Computed values

LDA gives a 2D sheet of ordered MoS1.25Se0.5Te0.25 (Pm) (layer count 3) (remark: doubtful) an electron affinity (EA) of 3.77 eV.

PBEsol+D3 gives the (010) surface of Ba5Bi2O2 (C2/m) (8.3 Å film) an electron affinity (EA) of 1.39 eV.

TM predicts that the (10-10) surface of Rb2LiRhBr6 (P-3m1) (6.3 Å film) has an electron affinity (EA) of 3.48 eV.

v2-sregTM predicts that a (11-20) slab of AsCuSSi (R3m) (t_film = 9.4 Å) has an electron affinity (EA) of 4.82 eV.

optB88-vdW gives the (110) surface of Sr2MgBi2 (Cmc21) (9.4 Å film) an electron affinity (EA) of 2.10 eV.

HSE12+SOC gives a (0 1 0) slab of Br2ClInSr (P2_1/m) (t_film = 14.1 Å) an electron affinity (EA) of 1.98 eV.

HSE06 predicts that a slab model of the (010) surface of BaF4Mg (thickness ≈ 7 Å, Cl substituted for the outermost F) has an electron affinity (EA) of 2.57 eV.

HSEsol gives a 2D sheet of AuCoF6 an electron affinity (EA) of 6.98 eV.